Task: estimate the derived from HSE06, and from the study of doping limits (r²SCAN+rVV10, against HSE06's band edges) result for Zn2GaSe3Br (P1).
Answer: span between the two doping limits 0.88 eV

Task: estimate the DFT-r2SCAN result for ThFe2SiP (P4/mmm).
Answer: energy of formation -0.72 eV/atom

Q: What does DFT-r2SCAN give for Ra2BaTiO5 (I4/mcm)?
A: The elongation of the equilibrium shape is 1.1, the flatness of the equilibrium shape is 1, the share of the equilibrium shape on its main form of face is 64 %, the mean surface energy of the equilibrium shape is 0.63 J/m², the formation energy of a 5 nm particle is -2.972 eV per atom and the sphericity of the equilibrium shape is 0.91.

Q: What does PET-MAD, by classical dynamics give for KNaHgO2 (P4/nmm) (element: Na, temperature: 600, vacancies: 2)?
A: The log10 of Na's tracer diffusion coefficient (or its upper limit) at 600 K with 2% of its sites empty, in dynamics under a universal potential is -6.75 cm²/s, the log10 of Na's ionic conductivity (or its upper limit) at 600 K with 2% of its sites empty, in dynamics under a universal potential is -2.26 S/cm and the activation energy of Na's diffusion with 2% of its sites empty, in dynamics under a universal potential is 0.22 eV.